Computed values

We ran HSE06 ΔSCF on r2SCAN geometries on the O atom (of those within 4 Å) whose 1s level changes most at an O vacancy holding one H (charge +1) in amorphous oxide with a metal composition of In:Ga:Zn = 3:1:1 (remark: not checked against measurements; a learned potential made the glass; without the cell's charged background, about 0.2 eV higher per unit of positive charge; some sites include a lasting rearrangement of the glass) and found that its ΔEB(O 1s) relative to the O average in the defect-free film (mean of 24 sites) is 0.13 eV, its lowest of 24 site-resolved oxygen 1s binding-energy shifts, with the oxygen mean in the defect-free film taken as zero is -0.69 eV, its shift in O 1s core-electron binding energy (ΔCEBE) from the O average of the film without defects, maximum of 24 sites is 1.10 eV, its ΔBE(O 1s) vs. the defect-free film's O mean, avg. of the 5 sites bonded to 2 In + 2 Zn is 0.03 eV, its average O 1s chemical shift for oxygen bonded to 3 In (3 sites, relative to the mean oxygen binding energy in the defect-free film) is -0.39 eV and its ΔBE(O 1s) vs. the defect-free film's O mean, avg. of the 4 sites bonded to 3 In + 1 Ga is 0.62 eV. We ran r2SCAN ΔSCF on an O atom (of a hydroxyl; neighbours Ga at 1.93 Å (which has 5 O), Ga at 1.93 Å (4 O); H at 0.970 Å; 0.97 Å from the defect) at interstitial H (charge +1; as a hydroxyl; nearest metals Ga at 2.5 Å, Ga at 2.5 Å, Zn at 2.9 Å, In at 3.0 Å and In at 4.0 Å) in amorphous In-Ga-Zn oxide (In:Ga:Zn = 1:2:1) (remark: a learned potential made the glass; includes a lasting rearrangement of the glass; without the cell's charged background, about 0.2 eV higher per unit of positive charge) and found that its O 1s core-level shift (CLS) from the mean O binding energy in the pristine film is 2.10 eV. We ran PBEsol ΔSCF on r2SCAN+rVV10 geometries on a surface O atom (bonded to H and 2 La, and to Al of the adsorbate; 0.2 Å above the adsorbate-free surface's top heavy atom) beside the adsorbed product of the step O-H* + AlMe3 → O-AlMe2* + CH4 on hydroxylated hexagonal La2O3(0001) (10.0 OH/nm²) (adsorption density 0.83 nm⁻²) (remark: its lab check passed, but had no case like this; one of several forms of this termination; the surface is metastable, as it has a lower form; the substrate's O line converged slowly; the product may have lower forms; a little less sure, as it converged slowly) and found that its ΔBE(O 1s) vs. the substrate peak is 3.08 eV. We ran LAK ΔSCF on r2SCAN geometries on an O atom (neighbours Zn at 1.94 Å (which has 4 O), Zn at 1.96 Å (4 O), Zn at 2.01 Å (4 O), Zn at 2.01 Å (3 O); 2.4 Å from the defect) at an O vacancy (charge 0; the missing O was bonded to 2 In and 1 Zn; nearest metals Zn at 1.2 Å, In at 1.9 Å, In at 2.1 Å, Zn at 3.2 Å and Zn at 3.4 Å) in non-crystalline In-Zn oxide of metal composition In:Zn = 1:3 (remark: not checked against measurements; a learned potential made the glass) and found that its O 1s core-level shift (CLS) from the mean O binding energy in the pristine film is 0.17 eV. We ran r2SCAN ΔSCF on HSE06 geometries on an O atom (bonded to 1 Si at 1.63 Å and 2 Zr at 2.12 to 2.19 Å; 5.0 Å from the defect's centre; 0.1 Å into the amorphous ZrO2 from the interface) at an O vacancy (charge 0; 2.8 Å into the amorphous ZrO2 from the interface) in a stack of a-ZrO2-coated a-SiO2 (remark: atoms' shifts narrowly missed their lab check; one small model of the interface; includes a wider rearrangement of the stack; atoms move off their sites) and found that its O 1s BE shift (reference: mean peak position inside the amorphous ZrO2, defect absent) is 0.77 eV. We ran r2SCAN ΔSCF on r2SCAN+rVV10 geometries on an O atom (in C5MoO5; bonded to C; one of 2 alike) of reacted Mo(CO)6 (split into C5MoO5 (on Ni) and CO (on Ni)) on Ni(111) (clean surface) (adsorption density 1.20 nm⁻²) (remark: not checked against measurements; other products may be lower; a charge-transfer final state, so the main line may lie higher) and found that its core-level shift (CLS) of O 1s, after addition of the surface's pre-adsorption work function, with respect to O bound to C in the free hexacarbonylmolybdenum(0) molecule is -2.58 eV and its final-state (screening) part of the O 1s shift (relative to O bonded to C in gaseous hexacarbonylmolybdenum, after adding the adsorbate-free surface's work function) is -2.33 eV. We ran HSE06 ΔSCF on r2SCAN+rVV10 geometries on an O atom (in ClMoO2; bonded to Mo; one of 2 alike) of reacted MoO2Cl2 (split into ClHMoO3 (with OH from the slab, with no bond to the surface) and Cl (on Zn)) on hydroxylated wurtzite ZnO(10-10) (OH_t 3.0 nm⁻², OH_br 3.0 nm⁻², H2O 3.0 nm⁻²) (adsorption density 0.75 nm⁻²) (remark: not checked against measurements; other products may be lower; less sure, as electrons probably drifted into a level that the hole pulls down) and found that its O 1s binding energy minus that of O bonded to Mo in gaseous MoO2Cl2 is -2.14 eV. When an O atom (bonded to 2 Al at 1.80 to 1.83 Å and 1 Zr at 2.17 Å; 4.7 Å from the defect's centre; 0.1 Å into the amorphous ZrO2 from the interface) at an O vacancy (charge +2; 0.9 Å into the amorphous Al2O3 from the interface) in a stack of a-ZrO2-coated a-Al2O3 is calculated with HSE06 ΔSCF (remark: atoms' shifts narrowly missed their lab check; one small model of the interface; includes a wider rearrangement of the stack; atoms move off their sites), the defect-induced shift in the O 1s binding energy of the same atom is 1.18 eV. When an O atom (neighbours Ga at 1.86 Å (which has 5 O), Zn at 1.88 Å (3 O), In at 2.05 Å (5 O); 3.65 Å from the defect) at an O vacancy holding one H (charge +1; as H on metal; the missing O was bonded to 1 Ga and 3 Zn; nearest metals Ga at 1.8 Å, Zn at 2.1 Å, Zn at 2.4 Å, Zn at 2.5 Å and In at 3.2 Å) in amorphous oxide with a metal composition of In:Ga:Zn = 3:2:1 is calculated with HSE06 ΔSCF on r2SCAN geometries (remark: not checked against measurements; a learned potential made the glass; without the cell's charged background, about 0.2 eV higher per unit of positive charge), the O 1s core-level shift (CLS) from the mean O binding energy in the pristine film is 0.48 eV. When an O atom (neighbours Ga at 1.80 Å (which has 4 O), Ga at 1.83 Å (4 O), Ga at 1.92 Å (5 O)) in Ga2O3 in the amorphous state (pristine, quenched model 5) is calculated with HSE06 ΔSCF on r2SCAN geometries (remark: not checked against measurements; a learned potential made the glass), the O 1s core-level shift (CLS) from the mean O binding energy in the pristine film is 0.51 eV. We ran PBEsol ΔSCF on HSE06 geometries on an O atom (bonded to 1 H at 0.96 Å, 1 In at 2.23 Å and 2 Hf at 2.42 to 2.43 Å; bonded to the added H; 0.6 Å into the amorphous InGaZnO4 from the interface) at interstitial H (charge +1; 1.0 Å into the amorphous InGaZnO4 from the interface) in a stack of a-HfO2-coated a-InGaZnO4 (remark: atoms' shifts narrowly missed their lab check; one small model of the interface) and found that its defect-induced shift in the O 1s binding energy of the same atom is 2.20 eV, its O 1s core-level shift in the initial-state approximation, with respect to the same atom in the absence of the defect is 1.47 eV and its final-state relaxation contribution to the O 1s BE shift vs. the same atom with no defect is 0.73 eV. We ran RPBE ΔSCF on r2SCAN+rVV10 geometries on an O atom (bonded to Mo, and to Si of the surface) of intact adsorbed MoOCl4 on bare CoSi2(111) slab whose topmost trilayer is Si–Co–Si (adsorption density 0.91 nm⁻²) (remark: not checked against measurements; partly dissociated, with a bond stretched by over 18%; at best metastable, as a reacted form is lower) and found that its O 1s binding energy shift relative to O bonded to Mo in gas-phase MoOCl4 (work function of the adsorbate-free surface added) is -3.90 eV. When an O atom (bonded to 2 Si at 1.62 Å with an angle of 147°; 3.4 Å from the defect's centre; 2.5 Å into the amorphous SiO2 from the Si0.75Ge0.25/SiO2 interface at the channel's upper face) at a Si dangling bond (backed by one Ge, one O and one Si) with added CH3 (charge 0; 0.2 Å into the amorphous SiO2 from the Si0.75Ge0.25/SiO2 interface at the channel's upper face) in a stack of HfO2/SiO2 on strained Si0.75Ge0.25(001) with the in-plane lattice constant of Si is calculated with r2SCAN ΔSCF on HSE06 geometries (remark: atoms' shifts narrowly missed their lab check; one small model of the interface; the alloy is an ordered stand-in), the defect-induced shift in the O 1s binding energy of the same atom is 0.00 eV. When an O atom (neighbours Ga at 1.90 Å (which has 4 O), Ga at 1.91 Å (4 O), Ga at 1.93 Å (4 O); 2.78 Å from the defect) at an O vacancy (charge 0; the missing O was bonded to 2 Ga and 1 Zn; nearest metals Ga at 1.7 Å, Zn at 1.7 Å, Ga at 2.4 Å, Ga at 3.2 Å and Ga at 3.5 Å) in non-crystalline Ga-Zn oxide of metal composition Ga:Zn = 2:1 is calculated with HSE06 ΔSCF on r2SCAN geometries (remark: not checked against measurements; a learned potential made the glass), the O 1s core-level shift (CLS) from the mean O binding energy in the pristine film is 0.90 eV. We ran r2SCAN ΔSCF on an O atom (neighbours Ga at 1.81 Å (which has 4 O), Ga at 1.83 Å (4 O), Zn at 1.93 Å (4 O); 2.66 Å from the defect) at interstitial H (charge -1; as H on metal; nearest metals In at 1.8 Å, In at 2.2 Å, Ga at 2.7 Å, Zn at 2.8 Å and Ga at 2.9 Å) in amorphous oxide with a metal composition of In:Ga:Zn = 2:1:2 (remark: not checked against measurements; a learned potential made the glass; usually not the lowest form at this charge; without the cell's charged background, about 0.2 eV higher per unit of positive charge) and found that its O 1s core-level shift (CLS) from the mean O binding energy in the pristine film is 0.29 eV. We ran PBEsol ΔSCF on r2SCAN+rVV10 geometries on an O atom (bonded to C, and to Ge of the surface) of intact adsorbed CF3COOH on clean Ge(100)-p(2×2) with buckled dimers (adsorption density 0.78 nm⁻²) (remark: not checked against measurements) and found that its O 1s binding energy minus that of O bonded to C in gaseous CF3COOH is -3.70 eV.